First-principles data

orthorhombic Ge2Si5C (Pmm2), neutral missing Si atom (site 3 of 3), 32-atom simulation cell, with respect to the elemental phases
functional: r2SCAN
remark: doubtful: it includes the strain energy of another functional's geometry
defect formation energy: 2.79 eV

orthorhombic Mg4HfTiO8 (P2221), neutral missing Mg atom (site 2 of 3), 28-atom simulation cell, with respect to the elemental phases
functional: r2SCAN
defect formation energy: 9.26 eV

WVS4 (Amm2), neutral S-on-W antisite, under -3% of biaxial strain in the (10-10) plane, 24-atom cell, from the pure elements
functional: PBE+D3(BJ)
defect formation energy: 5.79 eV

trigonal Hf2Zr4CN5 (P3m1), neutral missing N atom (site 5 of 5), 36-atom simulation cell, with respect to the elemental phases
functional: PBE
remark: doubtful: it includes the strain energy of another functional's geometry
defect formation energy: 3.48 eV

tetragonal WGeSi (I4mm), neutral missing Si atom, 27-atom simulation cell, with respect to the elemental phases
functional: PBE
defect formation energy: 1.65 eV

orthorhombic Cs2PtCl3F3 (Fmm2), neutral Cl on the Pt site, 36-atom simulation cell, with respect to the elemental phases
functional: PET-OMat-S (machine-learned potential)
remark: doubtful: the cell's symmetry or starting geometry may have kept it from a lower structure
defect formation energy: 4.95 eV

rhombohedral ordered Ge1.5Si1.5N4 (R-3m), neutral Si on the Ge site (4-fold site), 28-atom simulation cell, with respect to the elemental phases
functional: PET-OMat-S (machine-learned potential)
defect formation energy: -1.82 eV

Nb2CSn MAX phase, neutral Nb on the Sn site, 32-atom simulation cell, with respect to the elemental phases
functional: PBEsol
defect formation energy: 1.05 eV

orthorhombic Co2PtNi (Pmmm), neutral H interstitial defect, 32-atom simulation cell, with respect to the elemental phases
functional: PET-OMat-S (machine-learned potential)
defect formation energy: 0.42 eV

chalcopyrite MgSiP2, neutral missing Si atom, 32-atom simulation cell, with respect to the elemental phases
functional: PET-OMat-S+D3(BJ) (machine-learned potential)
defect formation energy: 4.12 eV

rhombohedral Ba2LaTaO6 (R-3), neutral Li interstitial defect, 30-atom simulation cell, with respect to the elemental phases
functional: PBE
defect formation energy: 1.75 eV

rhombohedral ordered Sn0.5Ge0.5 (R-3m), neutral missing Ge atom, in the tin-rich limit, using a cell of 28 atoms
functional: SCAN
remark: doubtful: it includes the strain energy of another functional's geometry
defect formation energy: 2.26 eV

Hf2TiC3 (P-3m1), neutral Ti vacancy, 24-atom cell, from the pure elements
functional: PET-MAD-S 1.6 (machine-learned potential)
defect formation energy: 9.54 eV

Mg5ZnO6 (P-6m2), neutral O vacancy (site 1 of 4), 36-atom cell, from the pure elements
functional: PBE
defect formation energy: 6.33 eV

monoclinic YNbO4 (P21), neutral Li interstitial defect, 24-atom simulation cell, with respect to the elemental phases
functional: revPBE
remark: doubtful: it includes the strain energy of another functional's geometry
defect formation energy: 0.16 eV

Ga5AlSb6 (P3m1), neutral Al interstitial, 36-atom cell, from the pure elements
functional: PBEsol
defect formation energy: 1.83 eV

rhombohedral FeNiSi4 (R-3m), neutral missing Si atom (4-fold site), 24-atom simulation cell, with respect to the elemental phases
functional: SevenNet-l3i5 (machine-learned potential)
defect formation energy: 1.73 eV

defect chalcopyrite CdAl2Te4 (I-4), neutral Al vacancy (site 2 of 2), 35-atom cell, from the pure elements
functional: PET-OMat-S (machine-learned potential)
defect formation energy: 3.24 eV

rhombohedral ordered Ga0.5Al0.5P (R3m), neutral missing P atom (next to 3 Al and 1 Ga), 28-atom simulation cell, with respect to the elemental phases
functional: WC
remark: doubtful: it includes the strain energy of another functional's geometry
defect formation energy: 3.92 eV

triclinic TaNb5C2N4 (P1), neutral missing Nb atom (site 5 of 5), 24-atom simulation cell, with respect to the elemental phases
functional: SCAN
remark: doubtful: it includes the strain energy of another functional's geometry
defect formation energy: 3.27 eV

triclinic GaAlO3 (P1), neutral Ga on the Al site (6-fold site), 30-atom simulation cell, with respect to the elemental phases
functional: PBE+D3
remark: doubtful: it includes the strain energy of another functional's geometry
defect formation energy: 2.85 eV

rhombohedral GeSb2Te4 (R-3m), neutral missing Ge atom, 28-atom simulation cell, with respect to the elemental phases
functional: SCAN
remark: doubtful: it includes the strain energy of another functional's geometry
defect formation energy: 0.84 eV

Hf3As2S3 (P-62m), neutral As vacancy, 24-atom cell, from the pure elements
functional: MACE-MPA-0 (machine-learned potential)
defect formation energy: 2.03 eV

orthorhombic PdCu7 (Pmmm), neutral Cu on the Pd site, in the palladium-rich limit, using a cell of 32 atoms
functional: MACE-MPA-0 (machine-learned potential)
defect formation energy: 0.28 eV

tetragonal PbSe (I4/mmm), neutral Li interstitial defect, +1% biaxial (001) strain, 32-atom supercell, Se-rich conditions
functional: optB88-vdW
remark: doubtful: it includes the strain energy of another functional's geometry
defect formation energy: -0.47 eV

trigonal PtSeTe (P3m1), neutral missing Te atom, 27-atom simulation cell, with respect to the elemental phases
functional: PBE
remark: doubtful: it includes the strain energy of another functional's geometry
defect formation energy: 1.75 eV

rock-salt TiN (Fm-3m), neutral H interstitial, 32-atom cell, Ti-rich
functional: PBE
defect formation energy: 2.36 eV

orthorhombic Zr2GeSiO8 (Cmm2), neutral missing O atom (site 3 of 4), 24-atom simulation cell, with respect to the elemental phases
functional: MACE-MPA-0+D3(BJ) (machine-learned potential)
defect formation energy: 4.84 eV

W4SeTe7 (Pm), neutral Te vacancy (site 6 of 7), 24-atom cell, from the pure elements
functional: rev-vdW-DF2
defect formation energy: 2.71 eV

trigonal ordered Mg0.5Zn0.5O (P3m1), neutral missing Zn atom (site 1 of 3), 48-atom simulation cell, with respect to the elemental phases
functional: r²SCAN+D3(BJ)
remark: doubtful: it includes the strain energy of another functional's geometry
defect formation energy: 6.10 eV

SiGe5N8 (Pm), neutral N vacancy (site 1 of 8), 28-atom cell, from the pure elements
functional: PBE
remark: doubtful
defect formation energy: 3.27 eV

C15b ZrCu5, neutral N interstitial defect, in the zirconium-rich limit, using a cell of 24 atoms
functional: PBEsol
remark: doubtful
defect formation energy: 0.49 eV